compound & system & theory & remark & C 1s core ionization energy (relative to the vacuum level of the surface with no adsorbate, calibrated using one experimental peak) [eV] \\
\hline
clean monoclinic HfO₂(-111) surface & C atom (in C4H12HfN2; bonded to 3 H and N; one of 4 alike) of the adsorbed product of the step Hf(NMe2)3* → Hf(NMe2)2* + NMe2* (earlier: Hf(NMe2)4 dissociates at its bond to NMe2), coverage 0.76 per nm² & PBEsol ΔSCF on r2SCAN+rVV10 geometries & its lab check passed, but had no case like this; the product may have lower forms & 290.27 \\